First-principles data

We ran r2SCAN meta-GGA on an In atom (neighbours O at 2.10, 2.15, 2.18, 2.23, 2.24 and 2.34 Å; nearest metal Ga at 2.98 Å; 4.17 Å from the defect) at interstitial H (charge 0; as H on metal; nearest metals Zn at 1.7 Å, In at 1.9 Å, Ga at 2.8 Å, Zn at 2.8 Å and In at 2.9 Å) in InGaZnO4 in the amorphous state (remark: a learned potential made the glass; the structure isn't a minimum in HSE06; this form is never the stable one in HSE06) and found that its spin-up minus spin-down s-electron count in the atomic PAW sphere is -0.001 electrons, its p component of the local spin magnetization in the PAW sphere is -0.001 electrons and its d component of the site-projected spin magnetisation (PAW sphere) is 0.001 electrons.